Calculated properties

indium monoarsenide, thin film exposing the (110) face, ≈9 Å thick, As → N substitution at the outermost As sites / PBE / E_vac − E_CBM: 4.7 eV
Ga2AlPAs2 (Imm2), (010) surface, 8.0 Å film / PBEsol / E_vac − E_CBM: 4.1 eV
In2CS (R3m), (11-20) surface, 7.6 Å thick / PBEsol / E_vac − E_CBM: 4.4 eV
LiPbOI (C2/m), (010) surface, 8.1 Å thick / r2SCAN+rVV10 / E_vac − E_CBM: 2.5 eV
potassium metaantimonate (R-3), (10-11) surface, 4.5 Å thick / PBEsol+D3 / E_vac − E_CBM: 2.7 eV
Mg2Zn2S3Se (P3m1), (11-20) surface, 7.9 Å film / PBEsol / E_vac − E_CBM: 3.4 eV
beta-gallium sesquioxide, (001) surface, 16.8 Å thick / LDA / E_vac − E_CBM: 5.8 eV; vs experiment: Ga2O3 (C2/m): electron affinity = 4 eV
Bi3SbTe6 (Cm), sheet, 1 layer / HSE06@PBE / E_vac − E_CBM: 4.1 eV
GaAlNAs (R3m), (11-20) surface, 3.6 Å thick / PBE+D3 / E_vac − E_CBM: 3.4 eV
lanthanum copper oxyselenide (P4/nmm), (100) surface, 8.0 Å thick / r2SCAN+D4 / E_vac − E_CBM: 1.9 eV
yttrium hafnate (C2/m), (010) surface, 4.7 Å thick / r2SCAN / E_vac − E_CBM: 1.6 eV
InCu3O2 (R-3m), (0001) surface, 6.5 Å thick / PBE / E_vac − E_CBM: 3.8 eV